Calculated properties

hexagonal LaNi₆Ge₄ (lanthanum nickel germanide) (P6̄m2), neutral vacant germanium site (10-fold site), 33-atom cell, from the pure elements by r2SCAN => energy of formation 2.04 eV
monoclinic Cd₆K₃Rb₃As₄P₂ (C2/m) by CAM-B3LYP (remark: doubtful: it includes the strain energy of another functional's geometry) => energy of mixing ΔE_mix (reference states: RbKCd₂P₂ and RbKCd₂As₂, both in space group P3̄m1) 0.767 meV per atom
Eu2CN2Cl2 (C2/m) by PBEsol => minimum atomic pair distance r_min 1.237 Å
monoclinic MgZrNb₂O₈ (magnesium zirconium niobium oxide) (P2), substitutional lutetium on the zirconium site, 1 in 4 by r2SCAN => total magnetization of the cell 1 Bohr magnetons, largest atomic spin magnetic moment 0.088 Bohr magnetons
tetragonal CsBr₂ (cesium bromide) (I4/mmm), (100) surface plane, 12.2 Å film by PBEsol => surface formation energy 0.22 J m⁻²
half-Heusler RhHfAs, (110) surface plane, 8.5 Å film by GAM => surface formation energy 1.39 J m⁻²
Ni3B (Cmcm), (100) surface, 6.8 Å film by SevenNet-l3i5 (machine-learned potential) => surface formation energy 2.91 J m⁻²
monoclinic AgBiW₂O₈ (silver bismuth tungsten oxide) (C2/m), neutral vacant tungsten site (4-fold site), 24-atom cell by mBEEF => total magnetization of the cell 2.001 Bohr magnetons, largest atomic spin magnetic moment 0.384 Bohr magnetons
tetragonal Ni-Al compound NiAl₄ (I4/mmm), (110) surface plane, 5.9 Å film by HISS => vacuum work function 4.55 eV
Y2Mn3FeSi4 (P-4m2) by PBEsol => near-Fermi-level density of states (DOS, window half-width ≈ 0.4 eV) 0.625 states/eV per atom, spin polarization near the Fermi level -17.87 %, largest atomic spin magnetic moment 1.944 Bohr magnetons
tetragonal Ti-Co-Al compound TiCo₂Al₃ (P4/mmm), substitutional zinc on the aluminum site (8-fold site), 1 in 12 by HSE06 => near-Fermi-level density of states (DOS, window half-width ≈ 0.4 eV) 0.352 states/eV per atom
CsCl-type CoSi (Pm3̄m) by r²SCAN+rVV10 => near-Fermi-level density of states (DOS, window half-width ≈ 0.4 eV) 0.492 states/eV per atom, spin polarization near the Fermi level -64.19 %, largest atomic spin magnetic moment 0.961 Bohr magnetons
orthorhombic Ba₂Pt₃CuGe₄ (barium platinum copper germanide) (C222), substitutional nickel on the platinum site (4-fold site), 1 in 9 by vdW-DF3-opt1 => near-Fermi-level density of states (DOS, window half-width ≈ 0.4 eV) 0.529 states/eV per atom
orthorhombic Au-Cu-Zn compound AuCu₂Zn (Pmm2), substitutional silver on the zinc site, 1 in 8 by PET-OMat-S (machine-learned potential) => substitution energy 0.47 eV
tetragonal Ru-Cu-Al compound Ru₄CuAl₅ (P4/mmm), (101) surface plane, 11.8 Å film by PBEsol => surface formation energy 2.81 J m⁻²
orthorhombic ZrNb₂C₂ (zirconium niobium carbide) (Immm), (100) surface plane, 8.1 Å film by r²SCAN+SOC => surface formation energy 3.27 J m⁻²